First-principles data

Crystal	Space group	System	Theory	Distance from H to Be (the 3 nearest Be) [Å]	Stretching force constant between H and Be (the 3 nearest Be) [eV/Å²]	Distance from H to O (the 3 nearest O) [Å]	Stretching force constant between H and O (the 3 nearest O) [eV/Å²]	Distance from H to O (the 4th to 6th nearest O) [Å]	Stretching force constant between H and O (the 4th to 6th nearest O) [eV/Å²]
wurtzite beryllium oxide	P63mc, hexagonal	H interstitial (H_i), charge -1	r2SCAN meta-GGA	1.43	3.9	2.01	4.8	2.03	5.6